DFT results

According to r2SCAN meta-GGA, tetragonal FeRh$_{2}$Pt$_{9}$ [P4/mmm, no. 123] has a density of electronic states at ε$_{F}$ of 1.25 per eV per atom.
According to r2SCAN meta-GGA, monoclinic Ti$_{3}$Nb$_{2}$Mn [P2$_{1}$/m, no. 11] has a density of electronic states at ε$_{F}$ of 1.08 per eV per atom.
According to r2SCAN meta-GGA, V2B [I4/mcm] has a density of electronic states at ε$_{F}$ of 0.58 per eV per atom.
At the r2SCAN meta-GGA level, orthorhombic Sc$_{3}$IrGe$_{2}$ [Pnma, no. 62] shows a density of electronic states at ε$_{F}$ of 0.37 per eV per atom.
At the r2SCAN meta-GGA level, hexagonal Sc$_{3}$Ni$_{2}$PdGa$_{3}$ [P-62m, no. 189] shows a density of electronic states at ε$_{F}$ of 0.60 per eV per atom.
At the r2SCAN meta-GGA level, BaSr3Al8 [R3m] shows a density of electronic states at ε$_{F}$ of 0.49 per eV per atom.
At the r2SCAN meta-GGA level, L12 LaTl3 [Pm-3m] shows a density of electronic states at ε$_{F}$ of 0.54 per eV per atom.
At the r2SCAN meta-GGA level, tetragonal ScRh$_{2}$B$_{2}$ [I4/mmm, no. 139] shows a density of electronic states at ε$_{F}$ of 0.36 per eV per atom.
According to r2SCAN meta-GGA, trigonal Sr$_{2}$PtZn$_{6}$ [P-3m1, no. 164] has a density of electronic states at ε$_{F}$ of 0.38 per eV per atom.
According to r2SCAN meta-GGA, tetragonal LaMg$_{2}$Ge$_{2}$ [P4/mmm, no. 123] has a density of electronic states at ε$_{F}$ of 0.32 per eV per atom.
According to r2SCAN meta-GGA, trigonal Ta$_{6}$C$_{5}$ [P3$_{1}$12, no. 151] has a density of electronic states at ε$_{F}$ of 0.25 per eV per atom.
At the r2SCAN meta-GGA level, tetragonal MnNi$_{4}$ [I4/m, no. 87] shows a density of electronic states at ε$_{F}$ of 0.73 per eV per atom.